ωB97X-D3(BJ) gives the gas-phase RhCl3···SiH2Cl2 adduct formed prior to ligand exchange to RhHCl2 and SiHCl3 (multiplicity: singlet) a d(Si–Cl) for the bond formed by the reaction of 3.04 Å and a bond order (Mayer) of the Si–Cl bond formed on going from reactants to products of 0.07.

rev-vdW-DF2 gives a bilayer of BiTeBr (Te-Bi-Br from the bottom) midway between AbC AcB and AbC BaC stacking (site order: bottom to top, uppercase = anion) (remark: not checked against measurements; sensitive to the choice of valence shells) a stacking energy with respect to AbC AcB of 18.28 meV per unit cell and a perpendicular distance between facing atomic planes of neighbouring layers of 3.227 Å.

transition-state theory on RPBE with PBEsol's prefactor gives a single In adatom at an A step (with a square microfacet) of Pt(111) (remark: the same calculation in r2SCAN+rVV10 missed its lab check on barriers; only a scale, as the barrier is under 3 kT) a single-path rate of terrace migration by hopping at 25 °C of 7.1e+10 s⁻¹, a single-path rate of terrace migration by hopping at 100 °C of 1.3e+11 s⁻¹, a single-path rate of terrace migration by hopping at 250 °C of 2.5e+11 s⁻¹ and a single-path rate of terrace migration by hopping at 400 °C of 3.6e+11 s⁻¹.

transition-state theory on RPBE with PBEsol's prefactor gives a Cr adatom on Rh(110) (remark: the same calculation in r2SCAN+rVV10 missed its lab check on barriers) a k_hop,2 per path, second-easiest direction (T = 25 °C) of 3.1e-06 s⁻¹, a k_hop,2 per path, second-easiest direction (T = 100 °C) of 0.011 s⁻¹, a k_hop,2 per path, second-easiest direction (T = 250 °C) of 130 s⁻¹ and a k_hop,2 per path, second-easiest direction (T = 400 °C) of 23000 s⁻¹.

DFT (PBEsol) predicts that the band of the Si-O stretch of OH bonded to Si (mixed with the Si-O stretch of O bonded to Ga and Si; one mode per cell) at the reacting site after the step O-Si(SiCl3)Cl2* + H2O → O-Si(SiCl3)Cl(OH)* + HCl (earlier: Si2Cl6 binds at O-H and loses Cl as HCl; SiCl3 = trichlorosilyl) on a-InGaZnO4 (6.9 OH/nm²) (simulation cell of 1.2 nm²) (remark: not checked against measurements; one small patch, and a learned potential made the glass; another conformer than in r2SCAN+rVV10; the product may have lower forms; rough, from few k-points) has an in-plane IR intensity per cell (x + y) of 310 km/mol.

LAK on r2SCAN geometries predicts that a Ga atom (bonded to 4 O; 3.27 Å from the defect) at an O vacancy (charge +2; the missing O was bonded to 4 In; nearest metals In at 2.4 Å, In at 2.4 Å, In at 2.6 Å, In at 2.7 Å and Ga at 3.3 Å) in In-Ga-Zn oxide (amorphous, 3:2:1 metal atomic ratio) (remark: such values missed their lab check; a learned potential made the glass; includes a lasting rearrangement of the glass) has a C_Q (e²qQ/h) of ⁷¹Ga of 32.1 MHz.

harmonic transition-state theory on RPBE//rev-vdW-DF2 predicts that the reaction chd* → cyclo[CH2CHCHCHCHCH]* + H* on Ir(111) precovered with 1.9 hfac per nm² (1.61 nm² cell, chd: 1,3-cyclohexadiene, hfac: hexafluoroacetylacetonate) (remark: may be too fast, as any rise to the separated fragments isn't counted) has a log₁₀ of the forward rate constant kf (s⁻¹) at 200 °C of 6.9, a log₁₀ of the forward rate constant kf (s⁻¹) at 300 °C of 8.0 and a log₁₀ of the forward rate constant kf (s⁻¹) at 400 °C of 8.8.

PBEsol on r2SCAN geometries predicts that an interstitial Os atom (Os_i) in hafnium(III) nitride [Fm-3m] (remark: not checked against measurements; it pushes an atom of N off its site) has a dissolution energy of Os, referenced to bulk Os of 10.88 eV.

DD-PBE0 on r2SCAN geometries gives an extra Rh atom in amorphous Si4O5N2 (mean over cells' lowest sites) (remark: not checked against measurements; a learned potential made the glass; an electronic state is unsure; this method may prefer other sites) a (3+/2+) triple donor level above the valence band of 0.51 eV and a (2+/1+) double donor level above the valence band of 1.45 eV.

DFT (r2SCAN) gives an O atom (bonded to 3 Ga at 1.84 to 1.91 Å) in a-InGaO (In:Ga = 1:5) (melt-quench model no. 5, without defects) (remark: such values missed their lab check; a learned potential made the glass) a C_Q(¹⁷O) of 3.60 MHz and a quadrupole asymmetry parameter η of 0.66.

r2SCAN-D4/SMD//B3LYP-D4 gives the aqueous cleavage of the Si-O bond of Si(CH3)(OH)2-OSiH3 (a cluster model of a low-k organosilicate) by water (6 further explicit waters, in pure water, an alternative to the lowest path found, direct path with no adduct) (remark: this method missed its lab check) a Δ‡G at 25 °C (greatest increase from the reactants or any preceding local minimum) of 92.8 kJ mol⁻¹.

HISS predicts that the vacancy–C complex (V_Al–C_N) in 2H-aluminium nitride (total spin moment of 0 μB in the 0 charge state and 1 μB in the -1 charge state, with a metastable structure in the 0 charge state) (remark: one charge is never the lowest (negative U); the same atoms are lower as another defect; a lower electronic state was found; such barriers missed their lab check, and real ones can be far lower) has a classical barrier to hole trapping by the defect in charge state -1, from configuration-coordinate curves of 0.01 eV and a hole capture barrier from Marcus theory (initial charge state -1) of 0.02 eV.

DFT (PBEsol) predicts that the band of the Si-O stretch of OH bonded to Si (mixed with the bend of OH bonded to Si; motion of the slab's own bonds; 6 modes per cell) at the reacting site before the step O-H* + SiMe3(NC4H8) → O-SiMe2(NC4H8)* + CH4 on low-cristobalite SiO2(101) (single-silanol coverage: 4.9 nm⁻²) (simulation cell of 1.6 nm²) (remark: such values missed their lab check in r2SCAN+rVV10) has a harmonic freq. (intensity-weighted avg.) of 906 cm⁻¹.

rev-vdW-DF2 predicts that Hf(NMe2)4 adsorbed on bare WC(0001), ending in W (molecularly adsorbed at 1.14 per nm²) (remark: at best metastable, as a reacted form is lower in r2SCAN+rVV10) has a shortest N-W bond length between adsorbate and surface of 2.34 Å.

PBEsol on HSE06 geometries gives a substitutional Hg impurity at the Si site (Hg_Si) in β-trisilicon tetranitride (charge 0, spin 1, about Cs symmetry, nucleus: Si with 4 N at 1.72 to 1.73 Å, 1.73 Å from the atom with the most spin) (remark: the isotropic part lacks core polarization) a Fermi-contact hyperfine coupling a for silicon-29 of 8.72 MHz and a b(²⁹Si) (A∥ = a + 2b) of -0.32 MHz.

DFT (PBEsol) predicts that wz-ZnS with a cation-site Cd concentration of 41.7% (zero stress, one Zn28Cd20S48 special quasirandom structure (SQS)) (remark: not checked against measurements) has a piezoelectrically stiffened longitudinal sound velocity along the c axis of 5.20 km s⁻¹.

rev-vdW-DF2//r2SCAN+rVV10 gives the etch step *TaF3 + *F → TaF4(g) (the Ta is an adatom, and takes F from the terrace) on Ta(110) with 3.3 F per nm² on its terrace (1.23 nm² cell) (remark: not checked against measurements; the initial surface has a lower form; the open-shell product is less sure) an overall reaction energy to the desorbed products of 3.14 eV.

HSE06 ΔSCF on r2SCAN+rVV10 geometries predicts that a C atom (in C5H7O2; bonded to 3 H and C; one of 2 alike) of reacted acetylacetone (enol) (split into C5H7O2 (on Y) and H (on O)) on fluorinated bixbyite Y2O3(111) with a bridging fluorine density of 3.1 × 10¹⁴ cm⁻² (surface coverage 0.52 nm⁻²) (remark: not checked against measurements; other products may be lower) has a C 1s chemical shift relative to C bonded to 3 H and C in gas-phase Hacac, mean of 2 such atoms of -0.99 eV.

DFT (r2SCAN) gives an O atom (bonded to 3 In and 1 Ga; 2.80 Å from the defect) at an O vacancy (charge 0; the missing O was bonded to 2 In and 2 Ga; nearest metals Ga at 1.3 Å, In at 1.9 Å, In at 2.2 Å, Ga at 2.6 Å and Ga at 3.6 Å) in amorphous In-Ga oxide (In:Ga = 1:1) (remark: such values missed their lab check; a learned potential made the glass; the sign means little, as η is near 1) a C_Q(¹⁷O) of 1.87 MHz and a quadrupole asymmetry parameter η of 0.99.

rev-vdW-DF2 on r2SCAN+rVV10 geometries gives the reaction Ta-N + CH3OH → Ta-OCH3 + H-N of one molecule with one Ta-N bond in non-crystalline Ta3N5 (lowest-lying among such bonds considered) (remark: barely checked against measurements; a learned potential made the glass; probably about 0.2 eV too low, to judge by coupled cluster on molecules; the search is unsure in glasses with a metal; the molecule may have easier ways to react; the attacked bond doesn't fully break) a transition-state energy relative to the gas-phase molecule and pristine glass of 1.31 eV.

HSE06 on r2SCAN geometries gives an H atom (neighbours Zn at 1.73 Å (which has 4 O), In at 2.03 Å (5 O); nearest O at 2.66 and 2.68 Å) at an O vacancy holding one H (charge 0; as H on metal; the missing O was bonded to 3 In and 1 Zn; nearest metals Zn at 2.3 Å, In at 2.3 Å, In at 2.3 Å, In at 2.6 Å and In at 3.0 Å) in amorphous In-Ga-Zn oxide (In:Ga:Zn = 1:3:6) (remark: not checked against measurements; a learned potential made the glass; it may ionize in a larger cell; this form is never the stable one in HSE06) a ¹H Fermi contact hyperfine coupling of 57.2 MHz, a ¹H HFCC (smallest-magnitude principal component) of 53.3 MHz, a principal ¹H hyperfine coupling constant of intermediate magnitude of 54.1 MHz and a strongest principal hyperfine coupling to the hydrogen-1 nucleus of 64.2 MHz.

r2SCAN+rVV10 gives one Sc atom on a free-standing trigonal-prismatic (1H) MoSe2 monolayer lacking one Se atom in the upper face and the Se atom directly beneath it (relaxed adsorbed position, 79 atoms per periodic cell of the sheet) an ε_HOMO relative to E_vac on the atom's side of -4.79 eV and a LUMO level, with the atom-side vacuum level as zero of -4.09 eV.

hybrid DFT (HSE06) gives a substitutional Nb impurity at the Si site (Nb_Si) in 4H-carborundum [P63mc] (4H polytype, charge 0, spin 1/2, on the quasi-cubic site of Si, about C1 symmetry, nucleus: Nb with 4 C at 2.02 to 2.12 Å, part of the defect and with the most spin) (remark: transition-metal guests' couplings missed their lab check; not fully relaxed; much of the isotropic part may be the PAW potential's error; the PAW potential put a test molecule's isotropic part far off; the orbital term is left out, and may be large) a smallest-magnitude principal value of the ⁹³Nb hyperfine tensor of -26.8 MHz, a ⁹³Nb principal hyperfine coupling constant of intermediate magnitude of -94.1 MHz, a principal component of A(⁹³Nb) with the largest absolute value of -282 MHz and a core-polarization contribution to the ⁹³Nb isotropic hyperfine coupling constant of -36.1 MHz.

r2SCAN ΔSCF predicts that the Zr–Al complex (Zr_La–Al_La) in A-type lanthanum sesquioxide (charge -1, atom: Zr with 5 O at 2.06 to 2.38 Å and 1 Al at 3.17 Å, part of the defect) (remark: such values missed their lab check, which had only other elements) has a Zr 3d BE shift referenced to the zirconium-on-lanthanum defect with charge +1 of -1.85 eV, an initial-state contribution to the Zr 3d core-level shift relative to substitutional Zr on the La site in charge state +1 of -1.11 eV and a final-state contribution to the Zr 3d core-level shift relative to Zr on the La site in charge state +1 of -0.74 eV.

r2SCAN+rVV10//rev-vdW-DF2 predicts that the reaction SiH2I2* → SiH2I* + I* on Ni-terminated δ-Ni2Si(100) (axes b < a < c) precovered with 5.7 I per nm² (A = 1.05 nm²) (remark: the same calculation in rev-vdW-DF2 missed its lab check on clean surfaces' barriers; a lower path, on which other bonds change too, may exist) has an apparent activation barrier, referenced to the gas-phase reactant of -0.48 eV and a TS energy shift, covered minus clean surface, gas-referenced of 2.03 eV.

rev-vdW-DF2 gives CH3C(C)NC on Al/Co-terminated CoAl(110) with 14.3 preadsorbed Al atoms/nm² (A = 0.91 nm²) (remark: this method missed its lab check on clean surfaces; the program warned about an electronic state) a weakening of adsorption relative to the clean surface (positive if weaker) of 0.73 eV.

HSE06-D3(BJ)//r2SCAN+rVV10 predicts that the reaction Al* + CH3CN(g) → Al(CH3CN)* at a top Al atom (originally bonded to 3 F and 3 O) on fluorinated (0001)-oriented alpha-phase Al2O3, fluorine areal density 10.2×10¹⁴ cm⁻² (restructured surface, 1.37 nm² supercell) (remark: not checked against measurements; the surface has many rebuilt forms, and lower ones may exist) has a reaction energy of the ligand's uptake of -2.09 eV.

DFT (r2SCAN) predicts that lattice diffusion of Ti in Mo (remark: this method missed its lab check) has a Q (formation + migration) of 4.56 eV.

rev-vdW-DF2//r2SCAN+rVV10 predicts that the removal of one surface atom as Nb(g) on N adsorbed on clean Nb(110), coverage 9.8 nm⁻² (cell area 0.92 nm²) (remark: not checked against measurements; a rebuilt layer, which a real surface needn't reach; an upper bound) has a lowest removal energy found among the sites, with any ligands supplied by the surface of 7.87 eV.

HSE06 on r2SCAN geometries predicts that a Ga atom (bonded to 4 O; 3.57 Å from the defect) at interstitial H (charge -1; as H on metal; nearest metals Ga at 1.5 Å, Zn at 2.8 Å, Zn at 2.9 Å, Ga at 3.1 Å and Ga at 3.2 Å) in a-GaZnO (Ga:Zn = 1:1) (remark: such values missed their lab check; a learned potential made the glass; usually not the lowest form at this charge) has a C_Q (e²qQ/h) of ⁷¹Ga of 28.8 MHz.

r2SCAN ΔSCF on r2SCAN+rVV10 geometries predicts that an O atom (in CH2O; bonded to C, and to 3 Co of the surface) of the adsorbed product of the step OMe* → H2C=O* + H* (earlier: OMe is adsorbed alone) on bare Co(0001) (coverage 1.19 per nm²) (remark: the product may have lower forms) has an O 1s binding energy (referenced to the Fermi level, calibrated to one measured line) of 531.24 eV.

DFT (LDA) predicts that halite-structure MgO with 2 Al on the Mg sublattice and 2 N on the O sublattice, 16 formula units per cell (lowest arrangement found, stress-free, space group Fmmm, pseudocubic axes a ≤ b ≤ c) (remark: the same calculation in r2SCAN+rVV10 missed its lab check) has a soft-mode frequency (E ∥ a) of 229 cm⁻¹, a frequency of the soft mode polarized along b of 229 cm⁻¹, a frequency of the c-polarised soft phonon of 310 cm⁻¹, a relative weight of the soft mode in the phonon part of the permittivity (E ∥ a) of 0.19, a relative weight of the soft mode in the phonon part of the permittivity (E ∥ b) of 0.19 and a soft-mode fraction of the ionic dielectric constant along c of 0.12.